Ca3Zn4Sn4 (Immm) by DFT (r2SCAN) → unscreened plasma energy of free electrons 2.67 eV, least unscreened plasma energy over polarisations 1.81 eV, lowest plasmon 12.83 eV, sunlight absorbed by an opaque piece 43 %, daylight through a 10 nm film 13 %, width of hyperbolic range 0.00 eV
Pd2CuAu3In3 (P-62m) by DFT (r2SCAN) → unscreened plasma energy of free electrons 6.38 eV, least unscreened plasma energy over polarisations 6.10 eV, lowest plasmon 10.27 eV, plasmonic quality −ε1/ε2 at 633 nm 1.7, sunlight absorbed by an opaque piece 25 %, daylight through a 10 nm film 40 %
WFeNi2 (I-4m2) by DFT (r2SCAN) → unscreened plasma energy of free electrons 4.25 eV, lowest plasmon 16.59 eV, sunlight absorbed by an opaque piece 40 %, daylight through a 10 nm film 12 %, width of hyperbolic range 0.00 eV, mean interband ε2 from 800 to 2500 nm 37
CeAl2Ge2 (P-3m1) by DFT (r2SCAN) → unscreened plasma energy of free electrons 3.85 eV, lowest plasmon 14.68 eV, sunlight absorbed by an opaque piece 51 %, daylight through a 10 nm film 26 %, mean interband ε2 from 800 to 2500 nm 18